{"compound": "noncentrosymmetric orthorhombic Pca2₁ polymorph of Hf0.5Zr0.5O2", "system": "(011) film at 0% biaxial strain, one quasi-random Hf16Zr16O64 cell", "method": "r2SCAN+rVV10", "average bond distance of Hf to its bonded neighbors [Å]": 2.133}